First-principles data

* SmScO3 with the perovskite structure, stress-free, space group Pnma: r2SCAN+rVV10 (remark: not checked against measurements) average Sm–ligand bond length 2.410 Å, smallest nearest-neighbor distance around Sm 2.289 Å, effective number of neighbours coordinating samarium 6.3, largest samarium shift from the ideal position 0.36 Å, average Sc–ligand bond length 2.096 Å, smallest nearest-neighbor distance around Sc 2.083 Å